Simulation summary

Q: What does PET-OMat-S (machine-learned potential) give for Ca₂Pd₂Ga [Fdd2]?
A: The formation enthalpy is -0.77 eV per atom.